Simulation summary

[HSE06] C4H7BrINSe2 [Cc]: density = 2.600 g/cm³, mean distance to the nearest neighbour = 1.419 Å, lattice constant a = 17.26 Å, lattice constant b = 6.188 Å, lattice constant c = 13.21 Å, β of the conventional cell = 128.3 °